{"formula": "corundum-type V2O3", "case": "under biaxial strain of +1% in the (11-20) plane, other dimensions fixed", "xc": "DFT-PBEsol", "DOS within ~0.2 eV of E_F [states/eV per atom]": 0.302, "DOS spin polarization near E_F [%]": 22.35, "max. atomic spin moment m_s [Bohr magnetons]": 1.026, "lab value": "unstrained V2O3 (R-3c): ordered moment = 1.2 μB (for V)"}